Simulation summary

rhombohedral Ag4Sn2Se5 (No. 166); PBEsol; lowest optical-branch frequency at the BZ center (negative for an imaginary mode) 14.14 cm⁻¹
orthorhombic TiS3 (No. 63), sheet, 1-layer slab; HLE17; ionisation energy 6.91 eV
orthorhombic Sc2ZrCoCu2Al3 (No. 38), (010) surface plane, thickness t = 5.7 Å; HSE06; D(E) averaged from about 0.2 eV below to about 0.2 eV above E_F 0.603 states/eV per atom
CsCl-type NpAs (Pm-3m), (110) surface, 9.7 Å film; PBEsol; average distance from each atom to its closest neighbor 2.932 Å; film thickness (nucleus to nucleus) 7.630 Å; separation of the closest pair of atoms 2.880 Å